First-principles data

[SevenNet-0 (machine-learned potential)] MgTi2Mo (space group P4/mmm) (remark: doubtful: it relaxed to a cell whose proportions differ from the given one's by over 8%): Voigt–Reuss–Hill shear modulus = 23.37 GPa, Young's modulus (Voigt–Reuss–Hill average) = 64.57 GPa, single-crystal elastic constant C11 = 140.6 GPa, single-crystal elastic constant C12 = 68.01 GPa, single-crystal elastic constant C13 = 79.98 GPa, single-crystal elastic constant C33 = 95.61 GPa